formula & system & functional & remark & result \\
\hline
clean (0001) surface of cobalt & H2O adsorbed on a full inhibitor layer of (dimethylamino)trimethylsilane (bound by SiMe3(NMe2) → SiC5H14N* + ½ H2; 2.0 per nm²), 1.47 nm² supercell, gas pressure 10 Pa & transition-state theory on optB88-vdW//r²SCAN+rVV10 & r2SCAN+rVV10 missed its lab check on layers' densities and losses & log10 of the equilibrium fractional coverage by the intact molecule at 250 °C, ignoring reactions -6.5 \\
O-precovered Mo(110) (θ = 0.5 ML, threefold hollows, 2×1 structure) & reaction MoO2Cl2 → MoO2Cl* + Cl* at a full inhibitor layer of butanethiol (bound by BuSH → C4H9S* + ½ H2; 5.0 per nm²), 1.82 nm² supercell, gas pressure 10 Pa & transition-state theory on optB88-vdW//r²SCAN+rVV10 & not checked against measurements; from a constrained structure, not a true saddle; the inhibitors move aside, over an unknown barrier; the top may be a constrained point on the way into the layer; with estimated vibrations & log10(k/s⁻¹) from the adsorbed state at 400 °C 3.2 \\
bare TiN(100) & reaction C4H10O3P* + H2 → BuPO3H2 + H* at a full inhibitor layer of butylphosphonic acid (bound by BuPO3H2 → PC4H10O3* + ½ H2; 5.6 per nm²), 1.78 nm² cell & r²SCAN+rVV10 & this method missed its lab check on layers' densities and losses & reaction energy from the separated reactants to the adsorbed products 2.33 eV; E(separated products) − E(separated reactants) 4.03 eV; energy of desorption of the volatile product 1.70 eV \\
bare Ru(0001) & reaction TiBr4 → TiBr3* + Br* at a full inhibitor layer of aniline (bound by aniline → C6H6N* + ½ H2; 1.9 per nm²), less one molecule per cell,, 1.57 nm² cell, gas at 10 Pa & transition-state theory on optB88-vdW//r²SCAN+rVV10 & not checked against measurements; from a constrained structure, not a true saddle; with estimated vibrations & log10 of the reaction probability at 400 °C 0.0 \\
bare NiSi(010), in the setting Pnma, whose b is the shortest axis & reaction RuCp2 → C10H9Ru* + H* (by C-H scission; RuCp2 = bis(cyclopentadienyl)ruthenium), 1.13 nm² cell & r²SCAN+rVV10 & this method missed its lab check on barriers; a higher saddle may lie on the way; crowded by its periodic images; the slab has a lower form & apparent activation energy relative to the separated reactants -0.79 eV \\
a-Al$_{2}$O$_{3}$ (7.2 OH/nm²) & reaction O-H* + MoCl5 → O-MoCl4* + HCl at a full inhibitor layer of pinacolborane (bound by HBpin + H* → BC6H12O2* + H2; 2.7 per nm²), less one molecule per cell,, in-plane cell area 1.11 nm² & r²SCAN+rVV10 & one patch of a glass that a learned potential made; the slab has a lower form & d$_{TS}$(H–Cl), reacting atoms 1.61 angstrom; d$_{TS}$(Mo–O), reacting atoms 1.88 angstrom; d$_{TS}$(O–H), reacting atoms 1.12 angstrom; d$_{TS}$(Mo–Cl), reacting atoms 3.04 angstrom \\
a-HfO$_{2}$ (6.7 OH/nm²) & reaction O-H* + Hf(NMe2)4 → O-Hf(NMe2)3* + HNMe2 (Hf(NMe2)4 = tetrakis(dimethylamido)hafnium) at a full inhibitor layer of dichlorodimethylsilane (bound by SiMe2Cl2 + H* → SiC2H6Cl* + HCl; 3.3 per nm²), less one molecule per cell,, in-plane cell area 1.19 nm² & rev-vdW-DF2//r²SCAN+rVV10 & not checked against measurements; one patch of a glass that a learned potential made & reaction energy from the separated reactants to the adsorbed products -0.91 eV; E(separated products) − E(separated reactants) -0.89 eV \\
amorphous SiO2 with 4.1 Si-CH3 per nm² & reaction Hf(NEtMe)4 → Hf(NEtMe)3* + NEtMe* (opening one of the surface's Si-O bonds; Hf(NEtMe)4 = tetrakis(ethylmethylamido)hafnium), 1.45 nm² cell & r²SCAN+rVV10 & not checked against measurements; may include the release of crowding strain; one patch of a glass that a learned potential made; the slab may have a lower form & ΔE, separated reactants → adsorbed products, annealed surface -0.50 eV \\
a-Ta$_{2}$O$_{5}$ (4.7 OH/nm²) & reaction [C4H10O3P]* + Ru(tmm)(CO)3 → [C4H10O3P]Ru(tmm)(CO)2* + CO (Ru(tmm)(CO)3 = tricarbonyl(trimethylenemethane)ruthenium) at a full inhibitor layer of butylphosphonic acid (bound by BuPO3H2 + OH* → PC4H10O3* + H2O; 4.7 per nm²), in-plane cell area 1.27 nm² & HSE06-D3(BJ)//r²SCAN+rVV10 & not checked against measurements; one patch of a glass that a learned potential made; the slab has a lower form & reaction energy from the separated reactants to the adsorbed products 2.28 eV \\
O-precovered W(110) (θ = 0.5 ML, threefold hollows, 2×1 structure) & reaction HfCl4 → HfCl3* + Cl* at a full inhibitor layer of butanethiol (bound by BuSH → C4H9S* + ½ H2; 5.3 per nm²), 1.70 nm² supercell, gas pressure 10 Pa & transition-state theory on optB88-vdW//r²SCAN+rVV10 & not checked against measurements; from a constrained structure, not a true saddle; with estimated vibrations & log10(k/s⁻¹) from the adsorbed state at 250 °C -34.8 \\
Si(100)-(2×1), with one H on each dimer atom, carrying the product of Si-H* + Ru(tmm)(CO)3 → Si-Ru(CO)3(tmm·H)* & reaction Ru(CO)3(tmm·H)* + H2 → RuH(CO)3* + tmm·H2, 1.18 nm² supercell, gas pressure 10 Pa & transition-state theory on rev-vdW-DF2//r²SCAN+rVV10 & not checked against measurements; the precursor's own reaction is doubtful & Arrhenius activation energy E$_{a}$ with the adsorbed state as initial state, T = 250 °C 1.18 eV; log10(k/s⁻¹) from the adsorbed state at 250 °C -1.1; log10 of the rate constant of the reverse reaction in s⁻¹ at 250 °C -0.2; −k$_{B}$ d ln k$_{des}$/d(1/T) of the gaseous product at 250 °C 0.96 eV; lg(k$_{des}$/s⁻¹) for gaseous product desorption, T = 250 °C 8.6; log10 of the reaction probability at 250 °C -13.4 \\
bare C54-TiSi2(001) & (cyclopentadienyl)trimethoxohafnium adsorbed, 1.57 nm² cell & r²SCAN+rVV10 & not checked against measurements; the slab has a lower form & adsorption energy for molecular (undissociated) adsorption, negative if favourable -3.54 eV \\
bare Rh(111) & bis(ethylcyclopentadienyl)ruthenium adsorbed on a full inhibitor layer of butanethiol (bound by BuSH → C4H9S* + ½ H2; 7.0 per nm²), 0.99 nm² cell, gas at 10 Pa & transition-state theory on optB88-vdW//r²SCAN+rVV10 & not checked against measurements; its electronic state is in doubt; r2SCAN+rVV10's magnetism here may be an artefact; with estimated vibrations & log10 of the equilibrium fractional coverage by the intact molecule at 250 °C, ignoring reactions -7.2 \\
H-terminated Si$_{0.5}$Ge$_{0.5}$(100)-(2×1) (one H per dimer atom) & reaction MoO2Cl2 → MoO2Cl* + Cl* (opening one of the surface's Si-Ge bonds), 1.22 nm² supercell, gas pressure 10 Pa & transition-state theory on optB88-vdW//r²SCAN+rVV10 & r2SCAN+rVV10 missed its lab check on sticking probabilities; one random arrangement of the alloy; with estimated vibrations & log10(k/s⁻¹) from the adsorbed state at 250 °C -1.5 \\
β-Si3N4(0001) with 6.0 Cl and 6.0 NH per nm² & tricarbonyl(2,3-dimethylbutadiene)ruthenium adsorbed, 1.50 nm² cell, gas at 10 Pa & transition-state theory on HSE06-D3(BJ)//r²SCAN+rVV10 & not checked against measurements & log10 of the equilibrium fractional coverage by the intact molecule at 250 °C, ignoring reactions -9.6 \\
clean (111) surface of copper & reaction Ru(EtCp)2 → C14H17Ru* + H* (by C-H scission; Ru(EtCp)2 = bis(ethylcyclopentadienyl)ruthenium) at a full inhibitor layer of (dimethylamino)dimethyl(octyl)silane (bound by SiMe2(nOct)(NMe2) → SiC12H28N* + ½ H2; 1.3 per nm²), less one molecule per cell,, 1.48 nm² supercell, gas pressure 10 Pa & transition-state theory on r²SCAN+rVV10 & not checked against measurements; assumes that the H is carried off; with estimated vibrations & log10 of the net rate per site in s⁻¹ at 150 °C, for this reaction in the absence of competing ones -1.3; log10 of the net rate per site in s⁻¹ at 250 °C, for this reaction in the absence of competing ones -0.4; log10 of the net rate per site in s⁻¹ at 350 °C, for this reaction in the absence of competing ones -0.4 \\
disordered RuO$_{2}$ layer on Ru(0001), with 3.8 OH per nm² (a model of ruthenium's native oxide) & reaction O-H* + Ti(NMe2)4 → O-Ti(NMe2)3* + HNMe2 (Ti(NMe2)4 = tetrakis(dimethylamido)titanium), in-plane cell area 1.57 nm² & rev-vdW-DF2//r²SCAN+rVV10 & r2SCAN+rVV10 missed its lab check on barriers; a structure isn't fully relaxed; includes a change of the surface's moments; includes a rearrangement of the surface; its electronic state is in doubt; one patch of a glass that a learned potential made & activation energy E$_{a}$ referenced to the adsorbed state 0.45 eV \\
amorphous Si$_{2}$N$_{2}$O substrate exposing 1.7 NH$_{2}$, 3.4 OH and 3.4 NH sites per square nanometer & reaction O-H* + Ru(PhEt)(Et-chd) → O-Ru(PhEt)(Et-chd·H)* (Ru(PhEt)(Et-chd) = (1-ethyl-1,4-cyclohexadiene)(ethylbenzene)ruthenium), 1.18 nm² supercell, gas pressure 10 Pa & transition-state theory on optB88-vdW//r²SCAN+rVV10 & r2SCAN+rVV10 missed its lab check on sticking probabilities; a lower path may exist; its edge-sharing tetrahedra may be unusually reactive; one patch of a glass that a learned potential made; the slab has a lower form & Arrhenius activation energy E$_{a}$ with the adsorbed state as initial state, T = 250 °C 1.50 eV; log10(k/s⁻¹) from the adsorbed state at 250 °C -2.3; log10 of the rate constant of the reverse reaction in s⁻¹ at 250 °C 4.8; log10 of the site-normalised forward rate (s⁻¹) at 250 °C, reverse step neglected -6.2 \\
amorphous MoO3 with 4.1 OH per nm² (a model of molybdenum's native oxide) & reaction [C5H5N]* + Ru(tmm)(CO)3 → [C5H5N]Ru(tmm)(CO)2* + CO (Ru(tmm)(CO)3 = tricarbonyl(trimethylenemethane)ruthenium) at a full inhibitor layer of pyridine (bound by pyridine → C5H4N* + H*; 2.0 per nm²), less one molecule per cell,, 1.46 nm² cell, gas at 10 Pa & transition-state theory on rev-vdW-DF2//r²SCAN+rVV10 & not checked against measurements; a structure isn't fully relaxed; from a constrained structure, not a true saddle; one patch of a glass that a learned potential made; with estimated vibrations & log10 of the net rate per site in s⁻¹ at 150 °C, for this reaction in the absence of competing ones -22.8; log10 of the net rate per site in s⁻¹ at 250 °C, for this reaction in the absence of competing ones -18.6; log10 of the net rate per site in s⁻¹ at 350 °C, for this reaction in the absence of competing ones -15.6 \\
clean (110) surface of tantalum & reaction MoCl5 → MoCl4* + Cl* at a full inhibitor layer of aniline (bound by aniline → C6H6N* + ½ H2; 2.4 per nm²), 1.23 nm² supercell, gas pressure 10 Pa & transition-state theory on optB88-vdW//r²SCAN+rVV10 & not checked against measurements; a product has no bond to the surface, and might desorb; the adsorbed precursor is ionized, so this holds only at about one per cell; the product can fall back, so it assumes a further step that takes 1 s; with estimated vibrations & log10 of the net rate per site in s⁻¹ at 250 °C, for this reaction in the absence of competing ones 4.0; log10 of the net rate per site in s⁻¹ at 400 °C, for this reaction in the absence of competing ones 0.2; log10 of the net rate per site in s⁻¹ at 550 °C, for this reaction in the absence of competing ones -2.6 \\